Formula, System, Theory, Remark, Result
α-cristobalite SiO2(101) with 4.9 single silanols per nm², "reaction O-AlMeCl* + OH → O-AlCl(OH)* + Me (ligand's substitution by a radical; following O-H* + AlMe2Cl → O-AlMeCl* + CH4; the grafted Al is bonded to one O and one OH of the surface), 1.63 nm² cell", transition-state theory on HSE06-D3(BJ)//r2SCAN+rVV10, not checked against measurements; a barrierless path may exist; the saddle may be that of another motion; the surface has already gained unpaired spins, log10 of the rate coefficient in s⁻¹ for crossing the barrier out of the adsorbed state at 100 °C 7.8; log10 of the rate coefficient in s⁻¹ for crossing the barrier out of the adsorbed state at 200 °C 8.5; log10 of the rate coefficient in s⁻¹ for crossing the barrier out of the adsorbed state at 300 °C 8.9; log10 of the rate coefficient in s⁻¹ for crossing the barrier out of the adsorbed state at 400 °C 9.2
clean Si(111)-(2×2) with adatoms, "reaction B(CH3)3(g) → B(CH3)2* + CH3* (dissociative adsorption; B(CH3)2 goes to the Si rest atom and CH3 to the Si adatom) at an adatom and the nearest rest atom (bare Si and bare Si), surface supercell of 1.54 nm²", transition-state theory on rev-vdW-DF2//r2SCAN+rVV10, r2SCAN+rVV10 missed its lab check on barriers, log10 of the rate coefficient in s⁻¹ for crossing the barrier out of the adsorbed state at 400 °C 6.5; log10 of the rate coefficient in s⁻¹ for crossing the barrier out of the adsorbed state at 600 °C 8.0; log10 of the rate coefficient in s⁻¹ for crossing the barrier out of the adsorbed state at 800 °C 8.9; log10 of the rate coefficient in s⁻¹ for crossing the barrier out of the adsorbed state at 1000 °C 9.6
"β-phase Si₃N₄(0001) with mixed surface termination, 6.0 NH₂ plus 6.0 NH per nm²", "etch step (*N)2(*NH)Si(NH2) + HF(g) + HF(g) → (*N)2(*NH)SiF + HF(g) + NH3(g) (HF replacing NH2, with a second HF as the proton's relay), cell area 1.50 nm²", transition-state theory on r2SCAN+rVV10, this method missed its lab check on barriers; a higher saddle may lie on the way; the saddle covers only a later part of the step, "log10 of the unimolecular rate constant in s⁻¹ at 25 °C, adsorbed state to transition state -7.5; log10 of the unimolecular rate constant in s⁻¹ at 250 °C, adsorbed state to transition state 1.2; log10 of the unimolecular rate constant in s⁻¹ at 600 °C, adsorbed state to transition state 5.9"